First-principles data

At the r²SCAN level, Cd2MgWO6 (space group P21/c) (on the lattice of Ca2MgWO6) shows a median energy of the optical transitions of 5.935 eV.

At the r²SCAN level, tetragonal Cs2FH5Sn (space group I4mm, No. 107) shows a median energy of the optical transitions of 8.430 eV.

According to GW (G0W0@r²SCAN), orthorhombic Au2GeS4Sr (space group I222, No. 23) has a median energy of the optical transitions of 6.184 eV.

According to TASK, orthorhombic BaO8Sr3 (space group Pmm2, No. 25) has a median energy of the optical transitions of 11.73 eV.

At the GGA-PBEsol level, monoclinic Cd2PbRb2Se4 (space group C2/m, No. 12) (at 4 gigapascals) shows a median energy of the optical transitions of 4.380 eV.

At the GGA-PBEsol level, monoclinic Bi2FInO4 (space group C2/m, No. 12) (-0.8% (001) biaxial strain) shows a median energy of the optical transitions of 6.073 eV, an energy relative to the unstrained cell of 1.356 meV/atom and a mean in-plane stress, positive in tension of -1.542 GPa.

At the r²SCAN+rVV10 level, cubic C2N4Si (space group Pn-3m, No. 224) (+3.6% (111) biaxial strain) shows a median energy of the optical transitions of 6.928 eV, an energy relative to the unstrained cell of -1.577 meV/atom and a mean in-plane stress, positive in tension of 2.671 GPa.

According to GGA-PBEsol, lithium niobate-type zinc metagermanate (-2.4% equibiaxial strain in (11-20), other strain components zero) has a median energy of the optical transitions of 9.610 eV, an energy relative to the unstrained cell of 18.55 meV/atom and a mean in-plane stress, positive in tension of -13.29 GPa.

According to HSE06+BSE, monoclinic O3SbSr (space group C2/m, No. 12) has a median energy of the optical transitions of 5.827 eV.

At the r²SCAN level, BaCdO2 (space group P4/nmm) shows a median energy of the optical transitions of 7.237 eV.

According to SCAN, CaPb4Te5 (space group I4/m) has a median energy of the optical transitions of 2.329 eV.

At the r²SCAN level, cubic Al3N4Sc (space group P-43m, No. 215) shows a median energy of the optical transitions of 7.662 eV and an energy relative to the Amm2 order of -8.373 meV/atom.

At the GGA-PBEsol level, rhombohedral Bi2GaLaO6 (space group R3, No. 146) (at the lattice parameters of Bi2LaAlO6) shows a median energy of the optical transitions of 5.916 eV.

According to r²SCAN, monoclinic As3Be2NSi2 (space group C2, No. 5) has a median energy of the optical transitions of 4.975 eV.

According to EV93, orthorhombic perovskite cadmium metatitanate (space group Pnma, No. 62) (-1.6% uniaxial strain parallel to [001]) has a median energy of the optical transitions of 5.041 eV.

According to G0W0+BSE, monoclinic Ba2BiO6Ta (+1.5% [001] uniaxial strain, lateral dimensions fixed) has a median energy of the optical transitions of 6.395 eV.

At the G0W0+BSE level, monoclinic Al4Se5Te (space group C2, No. 5) shows a median energy of the optical transitions of 5.145 eV.

According to r²SCAN, orthorhombic BrCl3Fr3K (space group Amm2, No. 38) has a median energy of the optical transitions of 10.76 eV.

At the r²SCAN level, WTeO6 (space group P-3) shows a median energy of the optical transitions of 5.215 eV and an energy relative to the R-3 order of -0.626 meV/atom.

At the GGA-PBEsol level, monoclinic GeK2PbS4Sn (space group Cm, No. 8) shows a median energy of the optical transitions of 3.857 eV.

According to r²SCAN, triclinic AsCdGe2MgP3 (space group P1, No. 1) has a median energy of the optical transitions of 4.188 eV.

At the mBJ level, KAlSiO4 (space group I-4) (-1.5% biaxial strain in the (001) plane) shows a median energy of the optical transitions of 16.79 eV.

According to GGA-PBEsol, Mg2ZnCdO4 (space group C2/m) has a median energy of the optical transitions of 8.245 eV.

According to G0W0+BSE, tetragonal Cd2SeTe3Zn2 (space group P-4m2, No. 115) has a median energy of the optical transitions of 4.524 eV.